Simulation summary

## amorphous SiO₂ surface bearing 4.1 OH groups per nm², reaction OH* + Si(OH)(OtBu)3 → C12H27O4Si* + H2O (Si(OH)(OtBu)3 = tris(tert-butoxy)(hydroxy)silane) at a full inhibitor layer of (dimethylamino)trimethylsilane (bound by SiMe3(NMe2) + H* → SiC3H9* + C2H7N; 2.8 per nm²), less one molecule per cell,, 1.45 nm² of surface per supercell
r²SCAN+rVV10 results
remark: one patch of a glass that a learned potential made; the slab has a lower form
Bader charge of the reacting Si atom at the transition state: 3.34 e
Bader charge of the reacting H atom at the transition state: 0.64 e

## amorphous HfO₂ surface bearing 6.7 OH groups per nm², reaction O-H* + Mo(cht)(CO)3 → O-Mo(CO)3(cht·H)* (Mo(cht)(CO)3 = tricarbonyl(cycloheptatriene)molybdenum), 1.19 nm² of surface per supercell
ωB97M-V//r²SCAN+rVV10 results
remark: r2SCAN+rVV10 missed its lab check on barriers; a higher saddle may lie on the way; a lower path may exist; one patch of a glass that a learned potential made
activation barrier from the adsorbed state: 1.95 eV
TS energy relative to separated reactants: 0.69 eV

## clean W(110), reaction SiH3(NSi2H6) → SiH2(NSi2H6)* + H* at a full inhibitor layer of aniline (bound by aniline → C6H6N* + ½ H2; 2.7 per nm²), 1.48 nm² of surface per supercell
rev-vdW-DF2//r²SCAN+rVV10 results
remark: not checked against measurements; the inhibitors move aside, over an unknown barrier; the top may be a constrained point on the way into the layer
TS energy relative to separated reactants: -0.29 eV
ΔE‡ shift of the TS level by the inhibitor (inhibited − uninhibited, best site on each): 5.70 eV

## clean Cu(100), reaction HfCl4 → HfCl3* + Cl* at a full inhibitor layer of butanethiol (bound by BuSH → C4H9S* + ½ H2; 5.9 per nm²), 1.01 nm² of surface per supercell
r²SCAN+rVV10 results
remark: an inhibitor lifts off the surface, over an unknown barrier; includes a rearrangement of the surface; the inhibitors move aside, over an unknown barrier
reacting Hf-Cl distance at the transition state: 3.16 angstrom
reacting Cl-Cu distance at the transition state: 2.30 angstrom

## amorphous Si₃N₄ surface with 4.3 F atoms and 4.3 NH groups per nm², reaction Ru(dmbd)(CO)3 → Ru(dmbd)(CO)2* + CO (Ru(dmbd)(CO)3 = tricarbonyl(2,3-dimethylbutadiene)ruthenium), 1.16 nm² of surface per supercell
HSE06-D3(BJ)//r²SCAN+rVV10 results
remark: r2SCAN+rVV10 missed its lab check on barriers; a higher saddle may lie on the way; an unconfirmed saddle; its edge-sharing tetrahedra may be unusually reactive; one patch of a glass that a learned potential made; the slab has a lower form
activation barrier from the adsorbed state: 1.77 eV
TS energy relative to separated reactants: 0.86 eV

## bare TiN(100), reaction [C2H5S]* + Ru(tmm)(CO)3 → [C2H5S]Ru(tmm)(CO)2* + CO (Ru(tmm)(CO)3 = tricarbonyl(trimethylenemethane)ruthenium) at a full inhibitor layer of diethyl disulfide (bound by Et2S2 → 2 C2H5S*; 2.8 per nm²), less one molecule per cell,, 1.78 nm² cell, gas at 10 Pa
transition-state theory on r²SCAN+rVV10 results
remark: not checked against measurements; a higher saddle may lie on the way; from a constrained structure, not a true saddle; other bonds change too; with estimated vibrations
log10 of the net turnover frequency in s⁻¹ at 150 °C, neglecting competing reactions: -21.8
log10 of the net turnover frequency in s⁻¹ at 250 °C, neglecting competing reactions: -17.8
log10 of the net turnover frequency in s⁻¹ at 350 °C, neglecting competing reactions: -15.0

## bare Ru(10-10), bis(ethylcyclopentadienyl)ruthenium adsorbed, 0.92 nm² cell, gas at 10 Pa
transition-state theory on r²SCAN+rVV10 results
remark: crowded by its periodic images; its electronic state is in doubt; r2SCAN+rVV10's magnetism here may be an artefact; the adsorbed molecule has a nearly broken bond
log10 θ_mol,eq (fractional, non-reactive) at 250 °C: 0.0

## hydroxylated rutile SnO2(110), with 4.7 terminal OH and 4.7 bridging OH per nm², reaction Ru(tmm)(CO)3 → Ru(tmm)(CO)2* + CO (Ru(tmm)(CO)3 = tricarbonyl(trimethylenemethane)ruthenium) at a full inhibitor layer of (dimethylamino)trimethylsilane (bound by SiMe3(NMe2) + H* → SiC3H9* + C2H7N; 2.3 per nm²), less one molecule per cell,, 1.29 nm² cell
optB88-vdW//r²SCAN+rVV10 results
remark: not checked against measurements; sensitive to the slab's thickness
adsorbed-product state energy with respect to the isolated reactants: 0.55 eV
overall reaction energy, separated reactants to separated products: 0.69 eV

## clean Mo(110), reaction MoO2Cl2 → MoO2Cl2* (between the inhibitors) at a full inhibitor layer of hexanethiol (bound by HexSH → C6H13S* + ½ H2; 5.9 per nm²), less one molecule per cell,, 1.54 nm² of surface per supercell
optB88-vdW//r²SCAN+rVV10 results
remark: not checked against measurements; the inhibitors move aside, over an unknown barrier; the reference layer relaxed to a lower form; the top may be a constrained point on the way into the layer
TS energy relative to separated reactants: -0.26 eV